[DFT (PBEsol)] RhIn3 (Cmcm), at 4 GPa: DOS near EF (about ±0.2 eV) = 0.333 states/eV per atom, enthalpy with the P42/mnm phase taken as zero = -9.79 meV/atom
[mBEEF] RbBeSb (P63/mmc): atomic volume = 30.1 Å^3/atom
[HISS+SOC] Bi3AsS3 (P21/m) (remark: doubtful: it relaxed to a cell whose proportions differ from the given one's by over 8%): atomic volume = 28.8 Å^3/atom
[DFT (PBEsol)] Cu9In4 (P-43m), at 5 GPa: DOS near EF (about ±0.4 eV) = 0.184 states/eV per atom